Crystal; Symmetry; Case; Method; Calculated minimum direct energy gap [eV]
CuYS2; I-42d, no. 122; on the lattice of CuInS2; DFT (LDA); 1.422
TeMoO6; P4/mbm; at 15 GPa; HSE06@PBE; 2.410